- Ru(0001) with its terrace covered by 6.0 Cl per nm², etch step *RuO + *Cl → RuOCl(g) (the Ru is an adatom, and takes Cl from the terrace), 1.01 nm² cell: r2SCAN+rVV10 (remark: other bonds change too) interatomic Ru-Cl distance in the activated complex (bond made by the reaction) 2.71 Å, Ru–Cl separation at the saddle point (shortest of 3 bonds broken in the reaction) 2.45 Å, length of the longest of 3 scissile Ru-Cl bonds in the transition-state geometry 2.90 Å, lower bound on the imaginary frequency of the first-order saddle point 17 cm⁻¹